DD-r2SCANH with spin-orbit coupling run on Ba₂ZnMoO₆ (Pmc2₁) finished: excess of the least direct gap over the band gap by DD-r2SCANH = 0.08 eV
r2SCAN run on YNiHfN₃ (Cmcm) finished: density = 8.74 g/cm³, cohesive energy = 6.28 eV/atom, states at Fermi level = 0.066 per eV per atom
r2SCAN run on Ti₄VNi₂Cu (310) surface (P4/mmm) finished: surface energy = 2.15 J/m2
r2SCAN+U+rVV10 run on Ni₂Fe₁₀O₁₅(SeO₃)₂ (R32) finished: volume = 10.9 Å³/atom